Task: estimate the optB88-vdW//r2SCAN+rVV10 result for the reaction Ru(EtCp)(dmpd) → C14H19Ru* + H* (by C-H scission; Ru(EtCp)(dmpd) = (2,4-dimethylpentadienyl)(ethylcyclopentadienyl)ruthenium) on bare Co(0001) (0.84 nm² cell) (remark: r2SCAN+rVV10 missed its lab check on barriers; crowded by its periodic images; the saddle may be that of another motion).
Answer: TS energy relative to separated reactants -0.60 eV

Task: estimate the HSE06-D3(BJ)//r2SCAN+rVV10 result for HfCl4 adsorbed on a full inhibitor layer of dichlorodimethylsilane (bound by SiMe2Cl2 + H* → SiC2H6Cl* + HCl; 3.3 per nm²), less one molecule per cell, on a-HfO<sub>2</sub> with a surface OH coverage of 6.7 per nm² (slab cell with a surface area of 1.19 nm²) (remark: not checked against measurements; one patch of a glass that a learned potential made).
Answer: adsorption energy for molecular (undissociated) adsorption, negative if favorable -1.32 eV